Calculations on Mn incorporated on the Ti sublattice (site 2 of 2) in Ti2Ir3Rh3 (space group P-6m2) (sublattice concentration 1/6) with HSE06 (remark: doubtful) yield a substitution energy of 2.24 eV.

Calculations on the (10-10) surface of MgAu2AgAl2 (space group P-3m1) (11.6 Å film) with HSE06 (remark: doubtful) yield a density of states within about 0.2 eV of the Fermi level of 0.247 states/eV per atom.

Calculations on the (010) surface of SrZn2InGa (space group Imm2) (8.7 Å film) with PBEsol yield a density of states within about 0.2 eV of the Fermi level of 0.465 states/eV per atom.

Calculations on P incorporated on the O sublattice (site 6 of 8) in Al2TaNbO8 (space group Cm) (with 4.17% phosphorus) with PBEsol yield a net spin moment of the cell of 1 μB and a largest spin moment on one atom of 0.280 μB.

With vdW-DF-C09, we obtain for Ir4CuAuZn6 (space group C2/m) a density of states within about 0.4 eV of the Fermi level of 0.256 states/eV per atom and an energy of mixing from Ir2AuZn3 and Ir2CuZn3 in the Cmmm structure of 5.287 meV/atom.

With PBEsol, we obtain for Ir5Pt (1 0 0) (space group Cmmm) (3.8 Å slab) a work function of 5.86 eV.

Calculations on Nb incorporated on the Ti sublattice in Hf2TiSiC4 (space group P3m1) (sublattice concentration 1/4) with DSH (remark: doubtful) yield a net spin moment of the cell of 1 μB.

Calculations on TiRh2Sn (space group I4/mmm) with r2SCAN yield a density of states within about 0.4 eV of the Fermi level of 0.538 states/eV per atom.

Calculations on a neutral Ga vacancy in In3Ga2AlAs6 (space group Pmm2) (24-atom cell) with r2SCAN yield a mean outward shift of the defect site's first shell of neighbours of -0.133 Å and a largest shift of a host atom of 0.246 Å.

With HISS, we obtain for Zr4In2N (1 0 1) (space group I41/amd) (8.7 Å slab) a work function of 3.38 eV.

With r2SCAN, we obtain for a (100) film of gadolinium vanadate (≈7-Å-thick layer) a largest spin moment on one atom of 6.920 μB.

Calculations on MgHgZn2Te4 (space group I-42m) with PBEsol yield a mean electron effective mass of 0.08 electron masses.